Q: What does DFT (r2SCAN) give for YbAg2Se2 (space group P-3m1)?
A: The number of 4d electrons per silver atom in filled states is 9.9, the centre of gravity of the occupied Ag 4d states with respect to the Fermi energy is -5.29 eV, the number of 5d electrons per ytterbium atom in filled states is 1.6, the number of 4f electrons per ytterbium atom in filled states is 13.9, the centre of gravity of the occupied Yb 4f states with respect to the Fermi energy is -0.16 eV and the number of 4p electrons per selenium atom in filled states is 4.8.

Task: estimate the DFT (r2SCAN) result for Mn₂Fe₂Co₂GaAl (space group P4̄m2).
Answer: number of 4s electrons per gallium atom in filled states 1.3, centre of gravity of the occupied Ga 4s states with respect to the Fermi energy -7.75 eV, number of 4p electrons per gallium atom in filled states 2.9, centre of gravity of the occupied Ga 4p states with respect to the Fermi energy -3.89 eV, number of 3p electrons per aluminum atom in filled states 2.8 and centre of gravity of the occupied Al 3p states with respect to the Fermi energy -3.77 eV

Task: estimate the DFT (r2SCAN) result for Ag₃CrO₄F (space group P4̄3m).
Answer: number of 2p electrons per fluorine atom in filled states 5.7 and band center ε_2p − E_VBM of occupied F states -3.27 eV

Q: What does r²SCAN+rVV10 give for Fr₂SnSeS₂ (space group C2/m)?
A: The number of 5s electrons per tin atom in filled states is 1.2, the band center ε_5s − E_VBM of occupied Sn states is -7.76 eV, the number of 5p electrons per tin atom in filled states is 2.0, the number of 4p electrons per selenium atom in filled states is 4.9, the band center ε_4p − E_VBM of occupied Se states is -0.77 eV and the number of 3p electrons per sulfur atom in filled states is 4.9.

Q: What does DFT (r2SCAN) give for SrRhPtGa₂ (space group I4̄m2)?
A: The number of 4p electrons per gallium atom in filled states is 2.3 and the centre of gravity of the occupied Ga 4p states with respect to the Fermi energy is -2.96 eV.

Q: What does DFT (r2SCAN) give for BaAu₁₂Ga₆ (space group R3̄m)?
A: The number of 5p electrons per barium atom in filled states is 6.0, the centre of gravity of the occupied Ba 5p states with respect to the Fermi energy is -13.81 eV, the number of 5d electrons per gold atom in filled states is 9.7, the centre of gravity of the occupied Au 5d states with respect to the Fermi energy is -4.80 eV, the number of 4s electrons per gallium atom in filled states is 1.4 and the centre of gravity of the occupied Ga 4s states with respect to the Fermi energy is -6.79 eV.

Q: What does r²SCAN+rVV10 give for Cr₂Se₂IBr (space group Pmm2)?
A: The number of 3d electrons per chromium atom in filled states is 4.7, the band center ε_3d − E_VBM of occupied Cr states is -2.25 eV, the number of 4p electrons per selenium atom in filled states is 4.6, the band center ε_4p − E_VBM of occupied Se states is -2.96 eV, the number of 5p electrons per iodine atom in filled states is 5.2 and the band center ε_5p − E_VBM of occupied I states is -2.23 eV.

Q: What does DFT (r2SCAN) give for KRu2P2 (space group I4/mmm)?
A: The number of 3p electrons per potassium atom in filled states is 6.0, the centre of gravity of the occupied K 3p states with respect to the Fermi energy is -14.55 eV, the number of 4d electrons per ruthenium atom in filled states is 7.5, the centre of gravity of the occupied Ru 4d states with respect to the Fermi energy is -2.75 eV, the number of 3p electrons per phosphorus atom in filled states is 3.5 and the centre of gravity of the occupied P 3p states with respect to the Fermi energy is -4.05 eV.

Task: estimate the DFT (r2SCAN) result for Y₃AuIn₃ (space group C2/m).
Answer: number of 4d electrons per yttrium atom in filled states 1.9, centre of gravity of the occupied Y 4d states with respect to the Fermi energy -1.84 eV, number of 5d electrons per gold atom in filled states 9.5, centre of gravity of the occupied Au 5d states with respect to the Fermi energy -5.01 eV, number of 5s electrons per indium atom in filled states 1.2 and centre of gravity of the occupied In 5s states with respect to the Fermi energy -5.80 eV

Q: What does r²SCAN+rVV10 give for ZnTe₅ (space group Cmmm)?
A: The number of 3d electrons per zinc atom in filled states is 10, the centre of gravity of the occupied Zn 3d states with respect to the Fermi energy is -7.17 eV, the number of 5s electrons per tellurium atom in filled states is 1.9, the centre of gravity of the occupied Te 5s states with respect to the Fermi energy is -11.43 eV, the number of 5p electrons per tellurium atom in filled states is 4.2 and the centre of gravity of the occupied Te 5p states with respect to the Fermi energy is -3.14 eV.

Task: estimate the DFT (r2SCAN) result for TiNiCuGa (space group F-43m).
Answer: number of 3d electrons per titanium atom in filled states 3.0, centre of gravity of the occupied Ti 3d states with respect to the Fermi energy -2.22 eV, number of 3d electrons per nickel atom in filled states 8.8, centre of gravity of the occupied Ni 3d states with respect to the Fermi energy -2.16 eV, number of 3d electrons per copper atom in filled states 9.7 and centre of gravity of the occupied Cu 3d states with respect to the Fermi energy -3.70 eV

Task: estimate the r²SCAN+rVV10 result for C₄H₁₇N₂O₁₂P₃Zn₂ (space group Pc).
Answer: number of 2p electrons per nitrogen atom in filled states 3.7, band center ε_2p − E_VBM of occupied N states -6.92 eV, number of 1s electrons per hydrogen atom in filled states 0.6, band center ε_1s − E_VBM of occupied H states -5.71 eV, number of 3d electrons per zinc atom in filled states 9.9 and band center ε_3d − E_VBM of occupied Zn states -3.78 eV